According to r²SCAN, a neutral rhodium vacancy in Sc3Rh2Al (P4/mmm) (24-atom cell) has a density of states within about 0.4 eV of the Fermi energy of 0.549 states/eV per atom.
According to r²SCAN, Sc2AuAl3 (P63/mmc) has a density of states within about 0.4 eV of the Fermi energy of 0.719 states/eV per atom.
According to r2SCAN+SOC, Zn substituting for Sn (site 3 of 3) in Mg6Sn5Bi (C2/m) (1 in 10) has a density of states within about 0.4 eV of the Fermi energy of 0.361 states/eV per atom.
According to r²SCAN, Mg2Pt3Pd8 (P-1) has a density of states within about 0.4 eV of the Fermi energy of 1.022 states/eV per atom.
At the GGA-PBEsol level, rhodium replacing iridium in HfMnIr2 (Fm-3m) (1 in 16) shows a density of states within about 0.4 eV of the Fermi energy of 0.419 states/eV per atom, a spin polarisation near the Fermi level of -14.82 %, a total spin magnetic moment of the cell of 38.84 Bohr magnetons and a maximum site-projected spin moment of 3.874 Bohr magnetons.
At the LDA level, strontium replacing niobium in 2H-NbS2 (1 in 8) (remark: doubtful: the cells may differ in a second way, such as a distortion that only some of them made, so their differences needn't come from the stated change) shows a density of states within about 0.4 eV of the Fermi energy of 0.631 states/eV per atom.
At the HSE level, a neutral gold self-interstitial in AuAsTe4 (C2/m) (36-atom cell) shows a density of states within about 0.4 eV of the Fermi energy of 0.439 states/eV per atom.
At the optB86b-vdW level, Rh14CuAl (P4/mmm) shows a density of states within about 0.4 eV of the Fermi energy of 1.313 states/eV per atom.
According to AM05, FeRh5Pt4 (P4/mmm) (remark: not the ground state) has a density of states within about 0.4 eV of the Fermi energy of 1.464 states/eV per atom, a spin polarisation near the Fermi level of 3.47 % and a maximum site-projected spin moment of 2.458 Bohr magnetons.
According to HSE06+D3(BJ), nitrogen replacing carbon in Nb2CSe2 (P-3m1) (11.1% N) (remark: doubtful: the cells may differ in a second way, such as a distortion that only some of them made, so their differences needn't come from the stated change) has a density of states within about 0.4 eV of the Fermi energy of 0.173 states/eV per atom.
According to r²SCAN, tin replacing chromium in breathing pyrochlore CuInCr4S8 (1 in 8) has a density of states within about 0.4 eV of the Fermi energy of 0.124 states/eV per atom, a spin polarisation near the Fermi level of 0.71 %, a total spin magnetic moment of the cell of 20.04 Bohr magnetons and a maximum site-projected spin moment of 3.014 Bohr magnetons.
According to r2SCAN+SOC, Al substituting for Ge in SrLaAuGe (F-43m) (1 in 8) has a density of states within about 0.4 eV of the Fermi energy of 0.299 states/eV per atom.
According to r²SCAN, LaScP (I4/mmm) has a density of states within about 0.4 eV of the Fermi energy of 1.113 states/eV per atom.
According to GGA-PBEsol, V substituting for Nb in Nb2NiSi2 (Immm) (25% V) has a density of states within about 0.4 eV of the Fermi energy of 0.417 states/eV per atom.
According to r²SCAN, Ti2FeIr2PdZn2 (P-4m2) has a density of states within about 0.4 eV of the Fermi energy of 0.262 states/eV per atom.
At the SCAN level, TaVAl6 (P4/mmm) shows a density of states within about 0.4 eV of the Fermi energy of 0.199 states/eV per atom.